Calculated properties

* pristine rutile TiO2(110), surface Ti atom (bonded to 5 O; 1.4 Å below the surface's top heavy atom; one of 6 alike): r2SCAN ΔSCF on r2SCAN+rVV10 geometries (remark: less sure for a transition metal in a compound) initial-state part of the Ti 2p3/2 shift (relative to the substrate's own line) -0.08 eV